Calculated properties

formula; symmetry; case; theory; remark; result
chalcopyrite magnesium germanium diphosphide; -; Ag_Mg defect, 1-in-10 replacement; MS1; -; "net μ_spin per cell 0.998 Bohr magnetons; largest on-site spin moment 0.153 Bohr magnetons"
SnPbZn2Rb4; No. 38; neutral Pb_Zn defect, 32-atom supercell; PBEsol; doubtful: the moment doesn't fit the electron count, so bands are partly filled on this k-mesh; "net μ_spin per cell 0.750 Bohr magnetons; largest on-site spin moment 0.100 Bohr magnetons"
Al3Ag(100) slab; No. 129; 7.2-Å-thick slab; EAM (force field); -; surface energy γ 1.08 J m-2
C49-titanium disilicide; -; Mo_Ti defect, with 10% molybdenum; r2SCAN; -; electronic density of states near the Fermi level (within about 0.4 eV) 0.324 states/eV per atom